formula & space group & system & method & remark & result \\
\hline
pristine surface of amorphous InGaZnO$_4$ & - & N atom (in C8H24N4Ta; bonded to 2 C and Ta, and to Ga of the surface) of the adsorbed product of the step Ta(NMe2)5 → Ta(NMe2)4* + NMe2*, coverage 0.86 per nm² & PBEsol ΔSCF on r2SCAN+rVV10 geometries & not checked against measurements; one small patch, and a learned potential made the glass; the product may have lower forms & core-level N 1s binding-energy shift (relative to N bonded to 2 C and Ta in gaseous Ta(NMe2)5, the mean over its unlike such atoms) 1.37 eV \\
monoclinic HfO$_2$, space group P21/c, with In on 3.12% and Nb on 3.12% of cation sites & - & stress-free, one quasi-random Hf30InNbO64 cell & HSE & not checked against measurements & direction-averaged optical permittivity 4.31 \\
Mo_6 cluster on monolayer WS$_2$ & - & lowest form found, unreacted with the surface & r2SCAN+rVV10 & this method missed its lab check; rests on an intact structure that is metastable against reacting with the surface & energy required to detach a single atom from the cluster onto the bare surface as an isolated adatom 3.91 eV \\
beta-Si$_3$N$_4$ & - & (C$_{Si}$ + H$_{i}$) complex, charge +1, C1 symmetry, local vibrational mode: the 4th highest of 5, shared by the defect's C and H & r²SCAN & - & Δω$_{harm}$ (¹²C→¹³C at defect C) -22.2 cm-1 \\
GaCl$_3$ adsorbed on H-terminated Si(100)-(2×1) with one H per dimer atom & - & coverage 0.85 per nm², intact & r2SCAN+rVV10 & at best metastable, as a reacted form is lower in r2SCAN+rVV10 & energy cost of deforming the surface to its adsorbed geometry 0.11 eV; distortion energy of the adsorbate, E$_{dist}$,ads 0.19 eV; adsorbate-slab interaction energy, excluding deformation energies -0.97 eV; nonlocal dispersion contribution to the adsorption energy -0.32 eV; ΔZPE of adsorption 0.02 eV; highest harmonic wavenumber of the adsorbate 438 cm-1 \\
amorphous 3:1:2 indium-gallium-zinc oxide & - & Zn atom (neighbours O at 1.96, 1.98, 2.02, 2.07 and 2.45 Å; nearest metal Ga at 2.93 Å; 2.88 Å from the defect) at interstitial H (charge 0; as H on metal; nearest metals Zn at 1.7 Å, In at 1.9 Å, In at 2.8 Å, Zn at 2.9 Å and Zn at 3.0 Å) & HSE06 on r2SCAN geometries & a learned potential made the glass; the structure isn't a minimum in HSE06; this form is never the stable one in HSE06 & integrated s spin density within the atom's PAW sphere -0.003 electrons; p-orbital spin population in the atom's PAW sphere -0.002 electrons; atomic d spin population ρ$_d$ within the PAW radius 0.002 electrons \\
alpha-quartz SiO2 & P3221 & B on Si's site next to interstitial Cu, charge -1, spin 1/2, about C2 symmetry, nucleus: B with 4 O at 1.43 to 1.51 Å, part of the defect, 2.65 Å from the atom with the most spin & r2SCAN on HSE06 geometries & this charge is never the stable one; in a test radical the isotropic part was over 25% off the all-electron value & ¹¹B isotropic HFCC 0.33 MHz; A$_{dip}$(¹¹B) (A∥ = A$_{iso}$ + 2A_dip) 0.28 MHz \\
amorphous Ga-Zn oxide (Ga:Zn = 1:2) & - & Zn atom (bonded to 5 O; 3.98 Å from the defect) at an O vacancy holding one H (charge -1; as H on metal; the missing O was bonded to 2 Ga and 1 Zn; nearest metals Zn at 1.6 Å, Ga at 1.8 Å, Zn at 3.0 Å, Ga at 3.2 Å and Zn at 3.3 Å) & HSE06 on r2SCAN geometries & such values missed their lab check; a learned potential made the glass; metals trap two of the electrons, and in HSE06 such forms are almost never as stable as charge +1 & C_Q(⁶⁷Zn) 16.5 MHz \\
gaseous Si(NHSiMe3)⁻ & - & triplet, anion of: (trimethylsilylamido)silicon & ωB97X-D3(BJ) & a ground state's spin is unsure & zero-point vibrational energy 3.423 eV \\
O at the Σ17 (410)[001] symmetric tilt grain boundary in fcc Cu & - & one solute atom per 0.79 nm² & r²SCAN & not checked against measurements & free-surface segregation energy, ΔE$_{seg}$^FS, relative to interstitial solute in bulk Cu, for the lowest-energy site on either fracture surface (negative = segregation favored) -2.22 eV \\
gaseous Sc(NH2)⁺ & - & doublet, cation of: amidoscandium & ωB97X-D3(BJ) & - & harmonic wave number ν̃ of vibration 1 of 6 in order of increasing energy 435 cm-1; harmonic wave number ν̃ of vibration 2 of 6 in order of increasing energy 604 cm-1; harmonic wave number ν̃ of vibration 3 of 6 in order of increasing energy 684 cm-1; harmonic wave number ν̃ of vibration 4 of 6 in order of increasing energy 1543 cm-1; harmonic wave number ν̃ of vibration 5 of 6 in order of increasing energy 3524 cm-1; harmonic wave number ν̃ of vibration 6 of 6 in order of increasing energy 3606 cm-1 \\
reaction Al(EtCp)Cl* → AlCl* + (EtCp)* on Al-terminated RuAl(100) & - & - & optB88-vdW//rev-vdW-DF2 & the same calculation in rev-vdW-DF2 missed its lab check; no saddle, and the path may rise further & top of the proposed energy profile, referenced to the adsorbed reactant 0.30 eV \\
OH-covered wurtzite ZnO(0001) with 5.6 bridging OH groups per nm² & - & reaction O-H* + HfCl4 → O-HfCl3* + HCl (first ligand exchange), 1.08 nm² cell & ωB97M-V//r2SCAN+rVV10 & not checked against measurements; the polar slab has an unscreened field & energy change on going from the separated reactants to the separated products -2.10 eV; overall reaction energy at the best site found, separated reactants to separated products -2.40 eV \\
Ge(100)-2×1:H, with a single H on every dimer atom & - & reaction Ge-H* + SiMe3(NMe2) → Ge-SiMe3* + HNMe2 (SiMe3(NMe2) = (dimethylamino)trimethylsilane), 1.28 nm² cell & r2SCAN+rVV10 & not checked against measurements & reaction energy from the separated reactants to the adsorbed products -0.41 eV; ΔE$_r$ for non-interacting reactants going to non-interacting products -0.09 eV; energy of desorption of the volatile product 0.31 eV \\
the gas-phase reaction InH2(NCO) → InH2 + NCO & - & - & a collision-limit estimate on ωB97M-V//PBE0-D3(BJ) & not checked against measurements & upper-limit estimate of log10(k$_∞$ / s⁻¹) at T = 200 °C -26.1; upper-limit estimate of log10(k$_∞$ / s⁻¹) at T = 300 °C -18.5; upper-limit estimate of log10(k$_∞$ / s⁻¹) at T = 400 °C -13.2 \\
CoSi & P2$_1$3, no. 198 & random distribution of cobalt vacancies, 12.0 per 100 lattice sites, or 24% of the Co sites & GGA-PBEsol & - & smallest nearest-neighbour separation between cobalt atoms 2.59 Å; smallest separation between any cobalt atom and its nearest silicon neighbour 2.20 Å; smallest nearest-neighbour separation between silicon atoms 2.39 Å \\
gas-phase reaction ZnMe(SiH3) → Zn(SiH3) + Me & - & - & CCSD(T)//PBE0-D3(BJ) & the same calculation in ωB97M-V missed its lab check & bond dissociation enthalpy (BDE) at 298 K 309.8 kJ/mol \\
pair of neutral Ti and Te atoms in vacuum & - & lowest electronic state found, spin-unrestricted & scalar-relativistic r2SCAN & spin-contaminated, so the true ground state's may differ & N↑ − N↓ at 0.4 Å separation 0.00 \\
dissociative attachment process e + SnH$_3$(NCO) → H⁻ + SnH$_2$(NCO) in the gas phase & - & - & ωB97M-V//ωB97X-D3(BJ) & not checked against measurements & thermochemical onset at 0 K 2.39 eV \\
SiF$_4$ adsorbed on the Si-terminated C54 TiSi$_2$(111) surface & - & - & optB88-vdW//rev-vdW-DF2 & the same calculation in rev-vdW-DF2 missed its lab check & adsorption energy, with more negative values meaning stronger binding -0.27 eV; ΔE$_f$ (vs. HF(g), SiH$_4$(g), H$_2$(g)) -5.62 eV \\
gas-phase conversion of RhH(CO)$_4$ to Rh(HCOO)(CO)$_4$ via protonolysis by HCOOH with release of H$_2$ & - & - & ωB97X-D3(BJ) & - & reacting Rh-H bond length in reactant 1 1.58 Å; Mayer bond order (MBO) of the reactive Rh–H bond in the first reactant 0.78; first reactant's Hirshfeld charge on rhodium 0.16 e; length of the reacting H–O bond in the second reactant 0.97 Å; H–O Mayer bond order in the second reactant (reacting bond) 0.95 \\
Ru & P6$_3$/mmc, no. 194 & (0001) cleavage through a layer of interstitial B, 3.95 B per nm² or 1 per 4 primitive cells of the plane, neutral cell, cut between atomic planes 2.13 Å apart & PBEsol on rescaled r2SCAN geometries & not checked against measurements & change in rigid work of separation per B atom relative to the pure crystal -0.55 eV; ideal cleavage strength (rigid separation, estimated at the opening where the r2SCAN stress peaks) 41.1 GPa; relative change in peak traction compared with the pure crystal, estimated at the r2SCAN peak opening -2.3 % \\
4H-SiC & P6$_3$mc, no. 186 & point defect Rh$_{i}$, in its lowest form at each charge & DD-r2SCAN & the spin is unsure; not checked against measurements & (1+/0) defect level above the top of the valence band 1.45 eV; d(E$_T$ − E$_V$)/dp, +1/0 level 20 meV/GPa; pressure derivative of the (+1/0) level depth below the conduction-band minimum -17 meV/GPa \\
reaction Mo(N(CH3)2)4(g) + 4 SiH3Cl(g) → MoSi2(s) + 4 CH3NCH2(g) + 2 SiCl2(g) + 8 H2(g) & - & - & CCSD(T) with measured sublimation enthalpies and rev-vdW-DF2's formation energy of the solid & - & reaction enthalpy ΔH at T = 298 K 2.92 eV \\
clean Cu(111) vs. methylated amorphous SiO$_2$ as a proxy for SiOCH, with Si-CH$_3$ and OH densities of 2.8 and 1.4 nm⁻² & - & initial uptake of tricarbonyl(1,3-cyclohexadiene)ruthenium after the inhibitor (dimethylamino)trimethylsilane (100 Pa; a full layer wherever it stays), precursor at 10 Pa & transition-state theory on optB88-vdW//r2SCAN+rVV10 (no better than guessing on published processes) & r2SCAN+rVV10 missed its lab check on sticking probabilities; first steps on ideal surfaces, not a film's selectivity; one patch of a glass that a learned potential made; the limits are for a further step that takes 1 s or no time; the slab may have a lower form; this approach missed its lab check on selectivity; uptake on SiOCH may be too low & lower bound on the orders of magnitude by which uptake is faster on Cu(111) than on SiOCH at 150 °C 13.8; lower bound on the orders of magnitude by which uptake is faster on Cu(111) than on SiOCH at 250 °C 9.0; lower bound on the orders of magnitude by which uptake is faster on Cu(111) than on SiOCH at 350 °C 5.7; upper bound on log10 of the uptake-rate ratio, Cu(111) to SiOCH, at 150 °C 44.5; upper bound on log10 of the uptake-rate ratio, Cu(111) to SiOCH, at 250 °C 37.2; upper bound on log10 of the uptake-rate ratio, Cu(111) to SiOCH, at 350 °C 32.2 \\
adsorbed SiI$_3$N(CH$_3$)$_2$ on Si-terminated Mo$_3$Si(110) & - & - & r2SCAN+rVV10//rev-vdW-DF2 & the same calculation in rev-vdW-DF2 missed its lab check on binding energies; an adsorbate has partly split & harmonic free energy of adsorption at 10 Pa and 200 °C 0.14 eV; harmonic free energy of adsorption at 10 Pa and 300 °C 0.45 eV; harmonic free energy of adsorption at 10 Pa and 400 °C 0.76 eV \\
the gas-phase ligand exchange ScBr3 + AlI3 → ScBr2I + AlBrI2 & - & - & collision-limit rate theory on ωB97M-V//ωB97X-D3(BJ) & not checked against measurements; no saddle was found, and the real rate may be far lower; the pair may be trapped as a complex & upper bound on log10(reaction probability per collision) at 100 °C (high-pressure limit) -0.1; upper bound on log10(reaction probability per collision) at 200 °C (high-pressure limit) -0.1; upper bound on log10(reaction probability per collision) at 300 °C (high-pressure limit) -0.1; upper bound on log10(reaction probability per collision) at 400 °C (high-pressure limit) -0.1 \\
the gas-phase dissociative electron attachment e⁻ + AsCl2Br → AsClBr + Cl⁻ & - & - & CCSD(T)//ωB97X-D3(BJ) & not checked against measurements & thermochemical onset at 0 K -0.44 eV \\
bilayer of a-Al$_2$O$_3$ on top of a-InGaZn$_4$O$_7$ & - & O atom (bonded to 1 Sn at 1.97 Å, 1 In at 2.15 Å and 2 Zn at 2.15 to 2.25 Å; bonded to the added Sn; 3.6 Å into the amorphous InGaZn4O7 from the interface) at Sn on Zn's site with added H (charge +3; 3.3 Å into the amorphous InGaZn4O7 from the interface) in a stack & HSE06 ΔSCF & atoms' shifts narrowly missed their lab check; one small model of the interface & O 1s BE shift (reference: mean peak position inside the amorphous InGaZn$_4$O$_7$, defect absent) 1.40 eV \\
cleavage of the Si–H bond in the Si(GeH$_3$)(OH)$_2$–H cluster model of SiGe by OH⁻ in aqueous solution & - & 3 further explicit waters, etchant at 1 mol/L, associative path & DLPNO-CCSD(T)/CBS//B3LYP-D4 plus ωB97M-V/SMD solvation & this method missed its lab check & Gibbs free energy of the reactant complex relative to the separated reactants at 25 °C -10.6 kJ/mol; activation free energy from the separated reactants to the first transition state (Si–O bond formation) at 25 °C 41.4 kJ/mol; free energy of the adduct intermediate relative to the isolated reactants at 25 °C 2.2 kJ/mol; free energy of the second transition state (Si–H bond breaking and hydrogen transfer) with respect to the isolated reactants at 25 °C 44.4 kJ/mol; Gibbs free energy change from the separated reactants to the product complex at 25 °C -102.3 kJ/mol \\
gas-phase dissociation ZnEt(CF3) → Zn(CF3) + C2H5 & - & - & B2GP-PLYP-D3(BJ)//ωB97X-D3(BJ) & not checked against measurements & bond cleavage energy at 0 K 2.85 eV \\
amorphous HfO$_2$ with 6.7 OH per 100 Å² of surface & - & B2H6 adsorbed, 1.19 nm² cell & r2SCAN+rVV10 & one patch of a glass that a learned potential made & supercell dipole moment change due to adsorption, positive when the positive end points to the vacuum 0.00 e Å; ZPE correction to E$_{ads}$ 0.03 eV \\